reaction Hf(HN(CH3)2)(N(CH3)2)2N* → Hf(N(CH3)2)2N* + HN(CH3)2* on Hf/N-terminated HfN(100) by r²SCAN+rVV10//rev-vdW-DF2 (remark: the same calculation in rev-vdW-DF2 missed its lab check; no saddle, and the path may rise further) => maximum energy along the proposed reaction path, relative to the adsorbed reactant 1.12 eV